Calculated properties

According to SCAN+rVV10, MgCdZn5Se7 (R3m, No. 160) has a directionally averaged hole effective mass (harmonic mean) of 0.427 mₑ.
At the r²SCAN level, Ra2LaBiO6 (R-3, No. 148) shows a static εr of 26.4.